DFT results

r2SCAN+U predicts that Ti2O3 (Pbcn) has a maximum atomic magnetic moment μ_max of 0.68 μ_B, a net magnetization of 0.00 T and a magnetic energy difference ΔE = E_other − E_FM (lowest-energy other order) of -12.1 meV per magnetic atom.